DFT-r2SCAN predicts that Ba2 Nb2 O7 (C2/m, no. 12) (remark: without LO-TO splitting) has a highest phonon wavenumber at q = 0 (without LO–TO splitting) of 890 cm-1.
r2SCAN+SOC gives conduction-band electrons in La1 Mg1 Na1 O6 W1 (C2/m, no. 12) a peak τ-scaled power factor σS²/τ at room temperature of 6.6 ×10¹⁰ W/(m K² s), a peak τ-scaled power factor σS²/τ at 600 K of 12 ×10¹⁰ W/(m K² s) and a peak τ-scaled power factor σS²/τ at 900 K of 16 ×10¹⁰ W/(m K² s).
DFT-r2SCAN predicts that Zr2SnC MAX phase (P63/mmc) has a superconducting pairing gap of 0.019 meV, a London penetration length of 47 nm, a superconducting coherence length of 5500 nm, a renormalized Sommerfeld coefficient γ<sub>0</sub>(1 + λ<sub>ep</sub>) of 4.6 mJ/(K² mol of formula units), a N(E<sub>F</sub>) for both spins of 0.36 per eV per atom and an unscreened plasma frequency of 4.9 eV.
DFT-r2SCAN predicts that Ba2 Cu1 O6 W1 (I4/mmm, no. 139) has a mean on-site force constant Φ<sub>ii</sub> of Ba of 107 N/m, a mean on-site force constant Φ<sub>ii</sub> of Cu of 162 N/m, a mean on-site force constant Φ<sub>ii</sub> of W of 584 N/m and a mean on-site force constant Φ<sub>ii</sub> of O of 186 N/m.
r2SCAN+SOC predicts that holes in La2O(CN2)2 (C2/c) has a S (300 K, doping 1e+18 cm⁻³) of 689 uV/K, a S (300 K, doping 1e+19 cm⁻³) of 492 uV/K, a S (300 K, doping 1e+20 cm⁻³) of 297 uV/K and a S (300 K, doping 1e+21 cm⁻³) of 125 uV/K.
DFT-r2SCAN predicts that Ag1 B6 Ba7 O18 (P-1, no. 2) has a B a-axis RMS displacement at 298 K of 0.096 Å, an rms vibrational amplitude of B in the b direction at 298 K of 0.098 Å, an rms displacement of B along c at 298 K of 0.108 Å, an O a-axis RMS displacement at 298 K of 0.116 Å, an rms vibrational amplitude of O in the b direction at 298 K of 0.118 Å and an rms displacement of O along c at 298 K of 0.131 Å.
HSE06+SOC predicts that electrons in Pb2TiO4 (Pnma) has a S (900 K, doping 1e+18 cm⁻³) of -710 uV/K, a S (900 K, doping 1e+19 cm⁻³) of -512 uV/K, a S (900 K, doping 1e+20 cm⁻³) of -316 uV/K and a S (900 K, doping 1e+21 cm⁻³) of -134 uV/K.
DFT-r2SCAN gives S4 Sc3 (C2/m, no. 12) a one-dimensional r.m.s. amplitude of vibration of scandium atoms at 298 K of 0.083 Å and a one-dimensional r.m.s. amplitude of vibration of sulfur atoms at 298 K of 0.080 Å.
r2SCAN+SOC predicts that Cd1 O3 Pb1 (Pnma, no. 62) (remark: The undoped crystal's own electrons and holes change the coefficient by 10 μV/K or more up to 10¹⁹ per cm³ at 300 K, up to 10²⁰ at 600 K and up to 10²¹ at 900 K, and the second set's often at heavier doping and lower temperature too. Those values, of which some even have their sign reversed, hang on the gap, and on giving electrons and holes the same relaxation time. r2SCAN usually makes a gap too narrow. HSE06 gives these bands a gap of 0.80 eV) has a c-axis Seebeck coefficient α<sub>c</sub> (undoped, T = 300 K) of -228 uV/K, a c-axis Seebeck coefficient α<sub>c</sub> (undoped, T = 600 K) of -126 uV/K and a c-axis Seebeck coefficient α<sub>c</sub> (undoped, T = 900 K) of -106 uV/K.
r2SCAN+rVV10 gives Cr1 Ga2 S4 (P-1, no. 2) (calculated at 300 K) a lattice thermal conductivity κ<sub>L</sub> in the a direction of 14 W/m·K, a lattice thermal conductivity along [010] of 12 W/m·K and a lattice thermal conductivity along the c axis of 2.0 W/m·K.
HSE06+SOC predicts that holes in Bi2 S3 Sb2 (R-3m, no. 166) has a S (900 K, doping 1e+18 cm⁻³) of -32 uV/K, a S (900 K, doping 1e+19 cm⁻³) of 2 uV/K, a S (900 K, doping 1e+20 cm⁻³) of 161 uV/K and a S (900 K, doping 1e+21 cm⁻³) of 64 uV/K.
DFT-r2SCAN predicts that monazite-type strontium selenate has an electron–LO-phonon coupling constant α<sub>e</sub> of 3.23, an E<sub>b</sub> (electron polaron) of 139 meV, a polaron mass for electrons of 1.1 m_0 and an effective LO phonon energy ħω_LO of 41 meV.
DFT-r2SCAN gives Er2Ti2O7 (Fd-3m) a lattice vibrational free energy at 50 K of 63 meV per atom, a lattice vibrational free energy at 100 K of 60 meV per atom, a lattice vibrational free energy at 200 K of 49 meV per atom, a lattice vibrational free energy at 298 K of 30 meV per atom, a lattice vibrational free energy at 600 K of -65 meV per atom and a lattice vibrational free energy at 1000 K of -247 meV per atom.
DFT-r2SCAN gives F1 Ge1 Sr1 (R-3m, no. 166) (calculated at 600 K) an a-axis lattice thermal conductivity of a single 100 nm grain of 2.6 W/m·K, a lattice thermal conductivity along the b axis within a single 100 nm grain of 2.6 W/m·K and a single-grain lattice thermal conductivity κ<sub>l</sub> (c axis, 100 nm grain) of 2.5 W/m·K.
r2SCAN+rVV10 gives CaSnTe2 (P4/mmm) (remark: has imaginary modes; without LO-TO splitting) a highest phonon wavenumber at q = 0 (without LO–TO splitting) of 171 cm-1.
DFT-PBEsol gives kagome Fe<sub>3</sub>Sn<sub>2</sub> (R-3m, no. 166) a ρ<sub>a</sub>(300 K) of 55 μΩ cm and a ρ (I ∥ c) at room temperature of 46 μΩ cm.